formula & symmetry & case & functional & remark & maximum local spin moment [μB] \\
\hline
Ti2MnPd2CoAl2 & P-4m2 & - & HSE06 hybrid DFT & doubtful & 1.818 \\
MnAlBSnO6 & R3 & cell parameters taken from HgAlBSnO6 & DFT-LDA & - & 4.532 \\